Calculated properties

According to r2SCAN, a neutral vacancy on the silicon sublattice (V_{Si}) in orthorhombic Y2Ni3Si5 in Ibam (8g (0, 0.24, 0.25), silicon-rich growth) has an unrelaxed defect formation energy of 1.81 eV and a total moment difference (final − initial) of 0.0 Bohr magnetons.

At the r2SCAN level, a neutral vacancy on the nitrogen sublattice (V_{N}) in beta-NaFeO2-type zinc germanium dinitride (lattice site 4a (0.07 0.61 0.36), μ_N at the N-rich limit) shows a defect formation enthalpy ΔH_f of 3.18 eV.

According to r2SCAN+rVV10, the (010) surface plane of monoclinic Sr5CaTe6 in C2/m (Sr2Te2-terminated, with SrCaTe2 beneath) has an outward relaxation of surface Te atoms relative to the slab center of 0.06 Å and an outward relaxation of surface Sr atoms relative to the slab center of -0.20 Å.

According to HSE06, He migration by the interstitial mechanism in TiO2 in I41/amd (anatase, charge 0) has a migration barrier for 3D diffusion of 0.18 eV.

According to r2SCAN+rVV10 with HSE06 band edges, oxygen substituting for tellurium (O_{Te}) in α-gallium monotelluride (Wyckoff 4i, at 0.34 0 0.32 in direct coordinates) has a no-phonon line energy for hole trapping by the defect in charge state -2 of 1.29 eV, a structural relaxation energy after a defect of charge -2 captures a hole of 0.99 eV, a ⟨ħω⟩ (h⁺ capture, initial q = -2) of 7 meV, a lower bound on the Huang–Rhys factor S for hole capture in charge state -2 of 141.6 and a classical hole capture barrier (q = -2) of 0.02 eV.

At the r2SCAN level, the (100) surface plane of orthorhombic YBiO3 in Pnma (terminated by 2 O, with O beneath) shows a height of occupied surface states above the valence-band maximum (VBM) of 0.24 eV, a surface LUMO depth below the bulk conduction band minimum of 0.43 eV and a directionally averaged tensile surface stress of 1.0 N/m.

According to r2SCAN with HSE06 band edges, lanthanum substituting for mercury (La_{Hg}) in stannite Cu2HgGeS4 in I-42m (growth conditions most conducive to defect formation) has a formation energy at the VBM for charge state +1 of 0.94 eV, a formation energy at the VBM for charge state 0 of 2.02 eV and a formation energy at the VBM for charge state -1 of 3.70 eV.

According to r2SCAN with HSE06 band edges, sulfur substituting for oxygen (S_{O}) in tetragonal Ge3O4 in P4_2/mbc (on the 8g position, fractional coordinates 0.33, 0.83, 0.25) (remark: further charges may be stable) has an E(+1/0) - E_VBM of 0.51 eV and a donor ionization energy (+1/0) of 2.67 eV.

At the HSE06 level, the (011) surface plane of monoclinic Na2MnGeO4 in Pc (terminated by a half-occupied layer of Na, with O beneath, from the bulk band edges) shows an EA of 2.32 eV.

According to r2SCAN with HSE06 band edges, nitrogen substituting for oxygen (N_{O}) in monoclinic BaSc2Si3O10 in P2_1/m (4f position, fractional coordinates 0.46, 0.14, 0.17, optimal growth conditions for forming this defect) (remark: further charges may be stable) has a formation energy at the VBM for charge state 0 of 2.27 eV and a formation energy at the VBM for charge state -1 of 4.76 eV.

According to r2SCAN+rVV10 with HSE06 band edges, carbon substituting for phosphorus (C_{P}) in orthorhombic Sr3In2P4 in Pnnm (on the 4g position, fractional coordinates 0.24, 0.57, 0) has a no-phonon line energy for hole trapping by the defect in charge state -1 of 0.69 eV, a structural relaxation energy after a defect of charge -1 captures a hole of 0.32 eV, a ⟨ħω⟩ (h⁺ capture, initial q = -1) of 24 meV, a lower bound on the Huang–Rhys factor S for hole capture in charge state -1 of 13.3, a classical hole capture barrier (q = -1) of 0.11 eV and a PL peak position for radiative hole capture by the -1 charge state of 0.38 eV.

According to HSE06, the (110) surface plane of tetragonal LuCu2O4 in I4_1/a (O-terminated, with Lu beneath, from the bulk band edges) has an ionization energy of 6.67 eV.

According to r2SCAN with HSE06 band edges, O on Bi's site in Hf3Ni4Bi4 in I-42m (site 4c at 0 0.5 0, in the growth that favours it most) (remark: further charges may be stable) has a defect formation energy with E_F halfway between the VBM and CBM of 5.39 eV.

At the r2SCAN+rVV10 level, the (130) surface of SrLaCuSe3 in Cmcm (ending in Cu over SrSe) shows an outward relaxation of surface Cu atoms relative to the slab center of -0.53 Å.

According to HSE06, an oxygen–silicon divacancy (V_{O}–V_{Si}) in α-quartz silicon(IV) oxide in P3_221 (remark: v_O–v_Si(-4) may not be converged) has a total spin moment for q = -4 of 0 Bohr magnetons.

According to CCSD(T) embedded in RPA+, C migration by the interstitial mechanism in SnO (tetragonal, charge -2) (remark: In r2SCAN a form with the displaced host atom further from the guest, or the host further rearranged, lies up to 0.8 eV below the lowest compact form; The program warned of gap_may_close; this method missed its lab check) has a migration energy within the (0 0 1) plane of 1.44 eV.